Simulation summary

DFT-r2SCAN run on Ti (P6_3/mmc, No. 194), sulfur interstitial defect (S_i), most stable site, S next to 6 Ti finished: shortest sulfur-titanium distance = 2.29 Å, S offset from the nearest ideal Ti position = 2.05 Å